DFT results

rev-vdW-DF2//r2SCAN+rVV10 predicts that the reaction O(surface) + 1/2 S2(g) → S(surface) + 1/2 O2(g) on initially bare (1̄11) surface of monoclinic HfO₂ with sulfur replacing 6.9 oxygen atoms per square nanometer (A = 1.31 nm² per surface cell) (remark: not checked against measurements; a rebuilt layer, which a real surface needn't reach) has a ΔEr averaged over coverage from 0 to this value of 1.96 eV.

r2SCAN+rVV10 predicts that the reaction 1/2 O2(g) → O(surface) on initially bare RuAl(110), after adsorbing 16.0 O per nm² (1.00 nm² cell) (remark: this method missed its lab check; a rebuilt layer, which a real surface needn't reach; r2SCAN+rVV10's magnetism here may be an artefact) has a ΔEr averaged over coverage from 0 to this value of -3.99 eV and a mean ΔE_rxn from 12.0 nm⁻² up to this coverage of -4.91 eV.

RPBE//r2SCAN+rVV10 gives the reaction O(g) → O(surface) on TiN (100) surface, bare before adsorption, with 2.8 × 10¹⁴ O atoms/cm² adsorbed (A = 0.71 nm² per surface cell) (remark: not checked against measurements; a rebuilt layer, which a real surface needn't reach) a ΔEr averaged over coverage from 0 to this value of -5.65 eV.

RPBE//r2SCAN+rVV10 predicts that the reaction OH(surface) + HCl(g) → Cl(surface) + H2O(g) on Si0.5Ge0.5(100), with OH on each dimer's Si and H on its Ge, on alternate sides of the row, after replacing 3.3 OH per nm² by Cl (A = 1.23 nm² per surface cell) (remark: r2SCAN+rVV10 missed its lab check on metals; one random arrangement of the alloy) has a ΔEr averaged over coverage from 0 to this value of -0.24 eV and a mean ΔE_rxn from 2.4 nm⁻² up to this coverage of -0.22 eV.

r2SCAN+rVV10 gives the reaction HF(g) → HF(surface, split or whole) on bixbyite-type In₂O₃(111) with 0.6 HF per nm² adsorbed on the clean surface (A = 1.78 nm² per surface cell) (remark: not checked against measurements) a ΔEr averaged over coverage from 0 to this value of -2.17 eV.

HSE06//r2SCAN+rVV10 gives the reaction HCl(g) → HCl(surface, split or whole) on wurtzite-phase ZnO(0001), hydroxylated at 5.6 bridging OH per nm², with a subsequently adsorbed load of 7.4 HCl per nm² (A = 1.08 nm² per surface cell) (remark: not checked against measurements; a rebuilt layer, which a real surface needn't reach; the polar slab has an unscreened field) a ΔEr averaged over coverage from 0 to this value of -1.42 eV and a mean ΔE_rxn from 5.6 nm⁻² up to this coverage of -0.38 eV.

RPBE//r2SCAN+rVV10 gives the reaction 1/2 O2(g) → O(surface) on initially clean Pt(111) after adsorption of 3.7 O atoms per nm² (A = 0.80 nm² per surface cell) (remark: r2SCAN+rVV10 missed its lab check; r2SCAN+rVV10's magnetism here may be an artefact) a ΔEr averaged over coverage from 0 to this value of -0.80 eV and a mean ΔE_rxn from 1.2 nm⁻² up to this coverage of -0.80 eV.

rev-vdW-DF2//r2SCAN+rVV10 gives the reaction H2O(g) → O(surface) + H2(g) on initially bare Ge(100), with buckled dimers (p(2×2)), after adsorbing 9.4 O per nm² (1.28 nm² cell) (remark: r2SCAN+rVV10 missed its lab check on metals; a rebuilt layer, which a real surface needn't reach) a ΔEr averaged over coverage from 0 to this value of -0.28 eV.